First-principles data

ordered AgIn₀.₅Al₀.₅Se₂(102) surface (#82) by DFT (r2SCAN) → surface energy γ 0.4 J/m^2